{"compound": "adsorbed CH3CH2CH3 on Al/Rh-terminated RhAl(110)", "method": "rev-vdW-DF2", "intra-adsorbate C–C bond length [Å]": 1.52}